bare Mo(110), TaCl5 adsorbed on a full inhibitor layer of aniline (bound by aniline → C6H6N* + ½ H2; 2.6 per nm²), less one molecule per cell,, 1.54 nm² cell by r2SCAN+rVV10 → shortest Cl–Mo distance between the molecule and the surface (Cl in the molecule, Mo in the surface) 2.46 angstrom, shortest Ta–Mo distance between the molecule and the surface (Ta in the molecule, Mo in the surface) 2.73 angstrom, height of the precursor Ta atom above the topmost heavy atom of the undisturbed layer 0.1 angstrom, total Bader charge of the adsorbed molecule -1.52 e